crystal  space group  method  remark  alloy formation enthalpy from the Cmc21 parent compounds Sc2AlN3 and Sc2GaN3 [meV atom⁻¹]
Sc4AlGaN6  Cm  GGA-PBE  doubtful: it includes the strain energy of another functional's geometry  2.270